[ωB97X-D3(BJ)] gas-phase conversion of SiI(OCH3)3 to SiI2(OCH3)2 via protonolysis by HI with release of CH3OH: S(TS) − S(separated reactants) at 298 K and 1 bar on the singlet spin surface = -164.2 J/(mol K), ZPE correction to the singlet barrier height measured from the isolated reactants = 17.2 kJ/mol
[r2SCAN ΔSCF on r2SCAN+rVV10 geometries] fluorinated wurtzite-phase ZnO(10-10) carrying 11.9 F/nm², surface O atom (bonded to 3 Zn; 2.7 Å below the adsorbate-free surface's top heavy atom) beside intact adsorbed acetylacetone (enol), coverage 0.75 × 10¹⁴ cm⁻² (remark: its lab check passed, but had no case like this; the surface is metastable, as it has a lower form; at best metastable, as a reacted form is lower; a bond of the surface opens): BE(O 1s) relative to E_vac of the surface prior to adsorption (single-line experimental calibration) = 536.56 eV, O 1s relative binding energy (substrate line set to zero) = -0.61 eV, initial-state term of ΔEB(O 1s) relative to the substrate line = -0.86 eV, ΔBE_final(O 1s) vs. substrate peak = 0.25 eV
[harmonic transition-state theory on RPBE//rev-vdW-DF2] surface step [AlH2(Me-amd)]_ads → [AlH2]_ads + [Me-amd]_ads on the Co(0001) facet, Me-amd: N,N'-dimethylacetamidinate (remark: only an estimate, as no saddle converged; a reactant or product has no intact minimum; further bonds break past the saddle): base-10 logarithm of the forward reaction rate constant in s⁻¹ at 200 °C = -5.7, base-10 logarithm of the forward reaction rate constant in s⁻¹ at 300 °C = -2.3, base-10 logarithm of the forward reaction rate constant in s⁻¹ at 400 °C = 0.0, log10 of the fraction of gas-phase collisions with the surface that lead to reaction at 300 °C = -18.0
[PBEsol on r2SCAN geometries] Y atom inserted into amorphous NbN, relaxation started from the biggest holes in the network, averaged over sites (remark: the same calculation in r2SCAN missed its lab check; a learned potential made the glass; the glass settled further at some sites; other atoms move most in some hops; single hops understate the barrier to diffusion): energy barrier of the most facile single hop = 3.02 eV, E_sol(TS) of the lowest-barrier hop, ref. bulk Y = 1.47 eV
[rev-vdW-DF2] SiH3N(CH3)2 on Si-terminated IrSi(011) (cell axes b < a < c) pre-covered with 7.6 Cl/nm², slab cell with a surface area of 1.57 nm² (remark: it may split as it lands): d(C–N) in the adsorbate = 1.45 Å, d(N–Si) in the adsorbate = 1.74 Å, max. Si-H bond length (adsorbate) = 1.50 Å
[r²SCAN] a-GaZnO (Ga:Zn = 1:5), Zn atom (neighbours O at 1.89, 1.90 and 1.91 Å; nearest metal Ga at 2.88 Å; 2.32 Å from the defect) at an O vacancy (charge +2; the missing O was bonded to 1 Ga and 3 Zn; nearest metals Zn at 2.3 Å, Zn at 2.4 Å, Zn at 2.5 Å, Ga at 3.1 Å and Zn at 3.4 Å) (remark: such values missed their lab check; a learned potential made the glass; includes a lasting rearrangement of the glass): ⁶⁷Zn C_Q = 55.2 MHz, asymmetry parameter η of the electric field gradient tensor = 0.17
[r2SCAN+rVV10] clean Si(100) with a buckled-dimer p(2×2) reconstruction, reaction ZrCp(NMe2)3 → Zr(C5H5)(NMe2)2* + NMe2* (dissociative adsorption), A_cell = 1.18 nm²: length of the new zirconium–silicon bond in the reaction product = 2.69 Å, length of the new nitrogen–silicon bond in the reaction product = 1.74 Å
[harmonic transition-state theory on RPBE//rev-vdW-DF2] HCHO(a) → HCO(a) + H(a) on Ru(0001) precovered with 1.3 hexafluoroacetylacetonato ligands/nm², 1.59 nm² cell, hfac: hexafluoroacetylacetonate (remark: any barrier to entering the layer is left out): log10(sr) at 300 °C, with sr the reactive sticking coefficient without blocking by the layer = -0.2